Calculations on orthorhombic AlGaMg2O5 (space group Ima2, #46) with r2SCAN meta-GGA yield a magnetic moment of 0.0 μB per atom.
With r2SCAN meta-GGA, we obtain for the (011) surface plane of Q-phase NbNaO3 a surface energy of 0.8 J/m².